Calculated properties

compound; case; theory; remark; result
2H-WS2 (P63/mmc) with Br on 6.25% of the S sites (2.3×10²¹ cm⁻³); bulk layered crystal, periodic array of neutral dopants, at the undoped r2SCAN+rVV10 lattice, no spin-orbit coupling; r²SCAN on r²SCAN+rVV10 geometries; "the same calculation in HSE06 missed its lab check; the sampled k-points may miss some valleys"; "electron optical effective mass (undoped host, same electron concentration, jellium background) 0.640 m_e; unscreened Drude plasma energy with the dopants replaced by jellium at the same free-electron density 2.23 eV"
Si3Ge (space group P-4m2) in which Sb replaces 3.12% of the Ge atoms (3.8×10²⁰ cm⁻³); ordered alloy supercell, periodic charge-neutral doping, pristine r2SCAN lattice constants, SOC not included; HSE06 on r²SCAN geometries; "this method missed its lab check; the sampled k-points may miss some valleys"; "electron optical effective mass (undoped host, same electron concentration, jellium background) 0.419 m_e; unscreened Drude plasma energy with the dopants replaced by jellium at the same free-electron density 1.11 eV"
Si (Fd-3m) doped with 1.56 at.% substitutional As (7.7×10²⁰ cm⁻³); periodically repeated neutral dopants, lattice constants fixed at the undoped r2SCAN values, no SOC; DFT (r2SCAN); the same calculation in HSE06 missed its lab check; "optical effective mass of the undoped host in the rigid-band approximation at the same electron concentration 0.362 m_e; unscreened plasma energy Ep for an equal density of conduction electrons in the frozen band structure of the undoped crystal 1.72 eV"
2H-MoSe2 (P63/mmc) with Ta on 4.17% of the Mo sites (6.7×10²⁰ cm⁻³); bulk layered crystal, periodic array of neutral dopants, at the undoped r2SCAN+rVV10 lattice, no spin-orbit coupling; HSE06 on r²SCAN+rVV10 geometries; "this method missed its lab check; the sampled k-points may miss some valleys"; "optical effective mass m*_opt of the dopant-free host with as many holes and a uniform neutralizing background 0.884 m_e; unscreened plasmon energy of the undoped host at matched hole density in a homogeneous neutralizing background 1.02 eV"
SiGe:Bi (F-43m, N_Bi = 8.7×10²⁰ cm⁻³, 3.7% of Ge sites); ordered alloy supercell, periodic charge-neutral doping, pristine r2SCAN lattice constants, SOC not included; LAK on r²SCAN geometries; the same calculation in HSE06 missed its lab check; "optical effective mass of the undoped host in the rigid-band approximation at the same electron concentration 0.385 m_e; unscreened plasma energy Ep for an equal density of conduction electrons in the frozen band structure of the undoped crystal 1.76 eV"
Si3Ge (P-4m2) at a substitutional Te doping level of 1.5×10²¹/cm³ (12.5% of Ge positions); ordered alloy supercell, periodic charge-neutral doping, pristine r2SCAN lattice constants, SOC not included; TASK on r²SCAN geometries; the same calculation in HSE06 missed its lab check; "optical effective mass of the undoped host in the rigid-band approximation at the same electron concentration 0.455 m_e; unscreened plasma energy Ep for an equal density of conduction electrons in the frozen band structure of the undoped crystal 3.02 eV"
Si3Ge (P-4m2) at a substitutional B doping level of 1.5×10²¹/cm³ (12.5% of Ge positions); ordered alloy supercell, periodic charge-neutral doping, pristine r2SCAN lattice constants, SOC not included; HSE06 on r²SCAN geometries; this method missed its lab check; "optical effective mass m*_opt (undoped host, rigid bands, same hole concentration) 0.375 m_e; unscreened plasmon energy of the undoped host at matched hole density in the rigid-band approximation (RBA) 2.36 eV"
SiGe (F-43m) at 6.25% Bi occupancy of the Ge site (1.5×10²¹ Bi atoms per cm³); ordered alloy supercell, periodic charge-neutral doping, pristine r2SCAN lattice constants, SOC not included; LAK on r²SCAN geometries; "the same calculation in HSE06 missed its lab check; the sampled k-points may miss some valleys"; "electron optical effective mass (undoped host, same electron concentration, jellium background) 0.406 m_e; unscreened Drude plasma energy with the dopants replaced by jellium at the same free-electron density 2.23 eV"